MEAM (force field) predicts that cubic CoTi3 (space group Pm-3m, no. 221) (remark: doubtful: the cell is unstable against strain in DFT) has a bulk modulus of 133 GPa. PET-OMat-S+D3(BJ) (machine-learned potential) gives monoclinic GaIn3S3Se (space group Pm, no. 6) a bulk modulus of 30 GPa. PET-MAD-S 1.6 (machine-learned potential) gives CuRh3 (space group Pm-3m) a bulk modulus of 217 GPa. PET-OMat-S (machine-learned potential) gives orthorhombic GaN2Sc (space group Pmn21, no. 31) a bulk modulus of 143 GPa. SevenNet-l3i5 (machine-learned potential) gives monoclinic Be2LaO5Sc (space group Cc, no. 9) a bulk modulus of 93 GPa. PET-OMAD-S (machine-learned potential) gives triclinic Cd3HgTe5Zn (space group P1, no. 1) a bulk modulus of 42 GPa. PBE+D3(BJ) gives rhombohedral AsI6P (space group R3, no. 146) a bulk modulus of 15 GPa. PBEsol predicts that tetragonal Co4Fe5Ni (space group P4/mmm, no. 123) has a bulk modulus of 210 GPa. PET-OMat-S (machine-learned potential) predicts that triclinic As2CdP2Sn2Zn (space group P1, no. 1) has a bulk modulus of 53 GPa. r2SCAN predicts that rhombohedral AlAs3Ga3Sb (space group R3m, no. 160) has a bulk modulus of 67 GPa. PBEsol gives cubic Cl6CsPtRb (space group F-43m, no. 216) a bulk modulus of 12 GPa. SevenNet-0 (machine-learned potential) gives monoclinic AlGaO6Sc2 (space group Cm, no. 8) a bulk modulus of 145 GPa. MACE-MPA-0+D3(BJ) (machine-learned potential) gives orthorhombic CdO4PbZn (space group Pmma, no. 51) a bulk modulus of 122 GPa. MACE-MPA-0 (machine-learned potential) predicts that tetragonal CoFe2Ni (space group P4/mmm, no. 123) has a bulk modulus of 151 GPa. PET-OMat-S+D3(BJ) (machine-learned potential) gives monoclinic Al3AsBi3In3P2 (space group Cm, no. 8) a bulk modulus of 50 GPa. PET-OMat-S (machine-learned potential) gives monoclinic Ag2InSn (space group P21/m, no. 11) (remark: doubtful: it relaxed to a cell whose proportions differ from the given one's by over 8%) a bulk modulus of 55 GPa.